DFT results

crystal & space group & system & measured & functional & remark & result \\
\hline
Sc2Te3(010) & No. 11 & 4.1 Å thick film & - & MS1 & - & calculated band gap Eg 1.66 eV \\
Cd3ZnS2Te2(11-20) & No. 156 & 6.4 Å thick film & - & HSE06 & - & ionisation energy 6.16 eV \\
Pb3Sn2STe4(11-20) & No. 160 & 6.7 Å thick film & - & GGA-PBEsol & - & ionisation energy 4.40 eV \\
L1₂-ordered Pt3Ag & - & yttrium at the silver position (Y_Ag), sublattice concentration 1/8 & - & HSE06 & - & ΔE_sub -4.35 eV \\
TiVMo2N4 & No. 187 & sulfur at the nitrogen position (S_N) (next to 3 Mo and 3 V), sublattice concentration 1/16 & - & r2SCAN-L & - & density of states within about 0.4 eV of the Fermi energy 0.416 states/eV per atom \\
TaNbMo2(010) & No. 35 & 6.9 Å thick film & - & HSE12 & doubtful: it includes the strain energy of another functional's geometry & surface energy σ 3.01 J/m^2 \\
ZrTaSi & P4/nmm & neutral Zr vacancy, 24-atom cell & - & optPBE-vdW & - & density of states within about 0.4 eV of the Fermi energy 0.607 states/eV per atom \\
Hf4SSeTe6 & No. 6 & - & - & rVV10 & - & bulk elastic modulus 34 GPa \\
FrK2As & No. 225 & silicon at the arsenic position (Si_As), sublattice concentration 1/8 & - & r²SCAN & - & a-axis lattice constant 8.411 Å; mean dopant–neighbour distance over the 8 closest atoms 3.685 Å; volume change per atom 1.278 % \\
Cu2FeSnS4 & No. 121 & - & band gap = 1.5 eV & r²SCAN & not the ground state & calculated band gap Eg 0.27 eV \\
CaMg11Pd & No. 12 & cadmium at the magnesium position (Cd_Mg) (next to 10 Mg), 9.09% Cd substitution & - & HSE06 & - & density of states within about 0.4 eV of the Fermi energy 0.395 states/eV per atom \\
CuGaAl & P4/nmm & - & - & PET-OMat-S (machine-learned potential) & - & E_f -0.14 eV per atom \\